DFT results

Calculations on a freestanding 1.81-nm-thick (110)-oriented thin film of moly disilicide [I4/mmm, tetragonal] (8 layers of atoms, upper face decorated with ordered fluorine adatoms at an areal density of 5.6 nm⁻²) with PBEsol on rescaled r²SCAN geometries yield a density of states at the Fermi level (per atom of the conductor) of 0.316 states/(eV atom).
With RPBE on rescaled r²SCAN geometries, we obtain for a free-standing 1.17 nm thick (11-20) film of WC [P-6m2] (8 atomic layers) (remark: functionals differ widely on its moments) a density of states at the Fermi level of 0.276 states/(eV atom).